| Formula | System | Method | Remark | ¹⁷O C_Q [MHz] | EFG tensor asymmetry |
|---|---|---|---|---|---|
| InGaZnO4 quenched into the amorphous state at 3 K ps⁻¹ | O atom (neighbours Ga at 1.87 Å (which has 4 O), Ga at 1.91 Å (5 O), Zn at 2.15 Å (4 O), Zn at 2.24 Å (3 O); 3.17 Å from the defect) at an O vacancy (charge 0; the missing O was bonded to 1 Ga and 3 Zn; nearest metals Ga at 1.6 Å, Zn at 1.8 Å, Zn at 1.8 Å, Zn at 3.1 Å and Ga at 3.4 Å) | HSE06 on r2SCAN geometries | such values missed their lab check; a learned potential made the glass | 2.74 | 0.29 |